DFT results

[r²SCAN+rVV10] MoO2(TeO3) (P21/c): hole eff. mass (b direction) = 1.5 m₀, hole mass 24° off [101] = 2.0 m₀, hole mass 11° off [10−1] = 3.5 m₀
[r2SCAN] Hf-Cu-Zn-Al compound Hf2Cu4ZnAl (P-3m1): plasma energy ħω_p = 3.57 eV, square root of the mean-square Fermi velocity = 4.51 ×10⁵ m/s, ρ_0 × λ = 19.1 ×10⁻¹⁶ Ω m², lowest free-carrier plasma energy = 2.46 eV, maximum Drude plasma frequency = 4.01 eV, resistivity × MFP along the best axis = 16.0 ×10⁻¹⁶ Ω m²
[r²SCAN+rVV10] strontium gold scandium telluride (SrAuScTe3) (Pnma): E_f = -1.28 eV per atom
[r²SCAN with spin–orbit coupling] barium titanium tantalum oxide (Ba3TiTa4O15) (Pc): spin-splitting energy ΔE (VB) = 0.00 meV, energy separation of the spin-split conduction bands = 18 meV, coefficient α of the linear-in-k spin splitting in the conduction band = 0.25 eV Å